DFT results

1. non-crystalline HfO$_{2}$ with 6.7 surface OH groups per square nanometer, reaction Hf(NEtMe)4 → HfC12H32N4(H)* (in which the surface's O-H bond parts, with what it took from the surface in brackets; Hf(NEtMe)4 = tetrakis(ethylmethylamido)hafnium) at a full inhibitor layer of butanethiol (bound by BuSH + OH* → C4H9S* + H2O; 3.3 per nm²), surface cell area 1.19 nm², p = 10 Pa: transition-state theory on ωB97M-V//r2SCAN+rVV10 (remark: not checked against measurements; from a constrained structure, not a true saddle; one patch of a glass that a learned potential made; the product can fall back, so it assumes a further step that takes 1 s; the top may be a constrained point on the way into the layer; with estimated vibrations) common logarithm of the net per-site reaction rate in s⁻¹ at 250 °C, competition from other reactions ignored -1.8, common logarithm of the net per-site reaction rate in s⁻¹ at 350 °C, competition from other reactions ignored -4.4
2. SiO$_{2}$(101) (α-cristobalite, OCH$_{3}$ coverage 4.9 nm⁻²), MoCl5 adsorbed, lateral cell area: 1.63 nm²: r2SCAN+rVV10 adsorption-induced dipole moment per cell, positive if its positive end points away from the surface -0.71 e Å, zero-point energy (ZPE) contribution to the adsorption energy 0.02 eV, ΔS$_{ads}$ (harmonic, 250 °C, 1 bar) -187 J/(mol K)
3. bare TiN(100), Mo(CO)6 adsorbed on a full inhibitor layer of benzotriazole (bound by benzotriazole → C6H4N3* + ½ H2; 5.0 per nm²), less one molecule per cell,, 1.78 nm² cell: r2SCAN+rVV10 shortest distance from the molecule's O to an inhibitor's H 2.44 Å, precursor Mo height above the top non-hydrogen atom of the undisturbed layer 3.5 Å, Bader net charge of the adsorbate -0.02 e
4. bare Cu(111) surface, reaction [C2H4S2]H* + Ru(EtCp)2 → [C2H4S2]Ru(EtCp)* + EtCpH (Ru(EtCp)2 = bis(ethylcyclopentadienyl)ruthenium) at a full inhibitor layer of 1,2-ethanedithiol (bound by ethanedithiol → C2H5S2* + ½ H2; 6.1 per nm²), surface cell area 1.48 nm², p = 10 Pa: transition-state theory on optB88-vdW//r2SCAN+rVV10 (remark: not checked against measurements; with estimated vibrations) Arrhenius activation energy of the reaction from the adsorbed state at 250 °C 1.42 eV, log k (base 10, k in s⁻¹) for the surface reaction from the adsorbed state at 250 °C 0.2, log10 k$_{r}$ (reverse reaction, k$_{r}$ in s⁻¹) at 250 °C 1.6, E$_{a}$ for desorption of the gaseous product (Arrhenius, 250 °C) 1.58 eV, log10 k$_{des}$ (k$_{des}$ in s⁻¹) for the gaseous product at 250 °C 2.5, log10 of the reaction probability at 250 °C -10.7